r2SCAN gives Ag2MnSnO4 (space group #7) a maximum local spin moment of 4.420 μB. LDA (VWN) predicts that CsCl-type MnPd (+1% uniaxial strain along [001]) has a maximum local spin moment of 3.674 μB. Measurements on unstrained MnPd (CuAuI type, P4/mmm) find an ordered moment of 4.4 μB (for Mn, 298 K, neutron diffraction).